First-principles data

DFT-r2SCAN predicts that Fe2Al5 (P63/mmc) has a bulk modulus of 119 GPa.
DFT-PBEsol predicts that AlReSi (I4mm, #107) has a bulk modulus of 220 GPa.
DFT-r2SCAN predicts that Zn₄Ni₈Ca (I4/mmm, #139) has a formation energy of -0.1 eV per atom.
DFT-r2SCAN predicts that CuZn3InS5 (P1) has a calculated band gap of 1.3 eV.
DFT-r2SCAN gives the Zr₃SiC₂(101̄0) surface (P6₃/mmc, #194) a work function of 3.2 eV.
r2SCAN+U predicts that Fe₇O₉F₃ (R3, #146) has a volume of 11 Å³ per atom.
DFT-HSE06 gives PbS (P1̄, #2) a calculated band gap of 1.7 eV. As measured, PbS (NaCl type, Fm-3m) has a band gap of 0.42 eV (300 K, direct).
DFT-r2SCAN predicts that TaGaMgCaO₆ (Pc, #7) has a density of 6.30 g/cm³, an energy above competing phases of 81 meV/atom and a cohesive energy of 6.05 eV/atom.
r2SCAN+U ΔSCF, scaled to measurement gives YOCl (R-3m) an estimated energy of Ce³⁺'s lowest 4f-5d absorption of 3.22 eV.
DFT-r2SCAN gives the LiKO(001) surface (P4/nmm, #129) a semilocal ionisation energy of 1.45 eV and a semilocal electron affinity of -2.22 eV.
r2SCAN+rVV10 predicts that cubic MgRbCl₃ has a formation energy of -2.3 eV per atom.
DFT-r2SCAN gives the FeLiO₂(100) surface (Pnma, #62) a surface energy of 1.3 J/m².